DFT results

Formula; Space group; Functional; Elastic Debye temperature [K]
MgSiPAs; I2_12_12_1; PBEsol; 372.6
PtCs2IClBr2; Pm; HSE06; 101.0